r2SCAN+rVV10 with HSE06 band edges run on ScAgP2Se6 (P-31c, no. 163), vacant P site (Va_{P}) finished: charge-state transition level (+/0) referenced to the VBM = 1.00 eV, charge-state transition level (+/0) under the CBM = 1.39 eV, charge-state transition level (0/-) referenced to the VBM = 1.18 eV, charge-state transition level (0/-) under the CBM = 1.21 eV
r2SCAN with HSE06 band edges run on 21R-carborundum, substitutional Al impurity at the C site (Al_{C}), 3a (0, 0, 0.27) (remark: further charges may be stable) finished: E_ZPL (hole capture, initial charge -1) = 2.35 eV, relaxation energy for hole capture in charge state -1 = 0.31 eV, avg. phonon energy (h⁺ capture at q = -1) = 91 meV, lower bound on the Huang–Rhys factor S for hole capture in charge state -1 = 3.4, classical barrier for nonradiative hole capture in charge state -1 = 3.39 eV, luminescence band maximum for radiative capture of a hole by the defect with charge -1 = 2.04 eV
r2SCAN with HSE06 band edges run on Y3InO6 (R-3), O vacancy, site 18f at 0.03 0.21 0.4 (remark: further charges may be stable) finished: emission bandwidth at 300 K for hole capture by a center of charge +1 = 0.64 eV
hybrid DFT (HSE06) run on Zr0.9Hf0.1S3 (P21/m, no. 11), randomly substituted solid solution finished: computed band gap including spin-orbit coupling = 1.97 eV, computed minimum direct energy gap = 2.05 eV, computed band-gap bowing = 0.04 eV
r2SCAN with HSE06 band edges run on VK3O3S (P21/m, no. 11), substitutional Mo impurity at the vanadium site (Mo_{V}) (remark: further charges may be stable) finished: E_ZPL (hole capture, initial charge 0) = 2.94 eV, relaxation energy for hole capture in charge state 0 = 1.00 eV, avg. phonon energy (h⁺ capture at q = 0) = 69 meV, lower bound on the Huang–Rhys factor S for hole capture in charge state 0 = 14.4, classical barrier for nonradiative hole capture in charge state 0 = 0.93 eV, luminescence band maximum for radiative capture of a hole by the defect with charge 0 = 1.94 eV
DFT (r2SCAN) run on Pb2ZrTiO6 (lead zirconate titanate 50/50) (I4mm, no. 107), neutral vacant Zr site (Va_{Zr}), in the zirconium-rich limit finished: formation energy of the unrelaxed defect = 17.60 eV, change in total magnetization = 2 μB
DFT (r2SCAN) run on ScKO2 (R-3m, no. 166), (0001) facet, outermost layer half a layer of K, subsurface O, from the bulk band edges (remark: The ionisation energy lies outside the usual range, so it may be wrong; The electron affinity lies outside the usual range, so it may be wrong) finished: valence band maximum below the vacuum level = 1.09 eV
r2SCAN with HSE06 band edges run on Tb3WO9B (P63, no. 173), vacant B site (Va_{B}) (remark: further charges may be stable; 4f levels left out) finished: charge-state transition level (3+/2+) referenced to the VBM = 0.82 eV, charge-state transition level (3+/2+) under the CBM = 4.04 eV, charge-state transition level (2+/+) referenced to the VBM = 1.20 eV, charge-state transition level (2+/+) under the CBM = 3.66 eV, charge-state transition level (+/-) referenced to the VBM = 2.35 eV, charge-state transition level (+/-) under the CBM = 2.52 eV
r2SCAN+rVV10 run on Zr5P2Te4 (R-3m, no. 166) finished: computed band gap energy E_g of the free-standing monolayer = 0.00 eV
r2SCAN+rVV10 with HSE06 band edges run on ScI3 (scandium(III) iodide) (R-3, no. 148), interstitial I (I_{i}) finished: zero-phonon transition energy for electron capture by the q = 0 defect = 1.38 eV, relaxation energy for electron capture in charge state 0 = 0.45 eV, avg. phonon energy (e⁻ capture at q = 0) = 20 meV, Huang–Rhys factor S (lower bound, electron capture, q = 0) = 23.1, classical energy barrier to non-radiative electron capture by the defect in charge state 0 = 0.47 eV, photoluminescence peak energy for radiative recombination of a conduction-band electron with the defect in charge state 0 = 0.92 eV
hybrid DFT (HSE06) run on orthorhombic perovskite calcium zirconium trioxide, vacant O site (Va_{O}), multiplicity 4, Wyckoff letter c, fractional position 0.46, 0.25, 0.61 (remark: further charges may be stable) finished: charge-state transition level (2+/+) referenced to the VBM = 3.72 eV, charge-state transition level (2+/+) under the CBM = 1.94 eV, charge-state transition level (+/0) referenced to the VBM = 4.60 eV, charge-state transition level (+/0) under the CBM = 1.06 eV
DFT (r2SCAN) run on KAu(SO4)2 (C2/c), (100) surface, ending in O over S, O and O finished: out-of-plane displacement of outer oxygen atoms (positive away from the slab centre) = -0.13 Å